Simulation summary

Task: estimate the r²SCAN+rVV10 result for the CuZn(110)/ZrO2(001) (baddeleyite type) interface (remark: this method failed a lab check: a work of adhesion's change between two substrates).
Answer: separation work 0.89 J/m2, adhesion energy W_ad (capped at twice the metal's surface energy) 0.89 J/m2 and equilibrium contact angle 117 °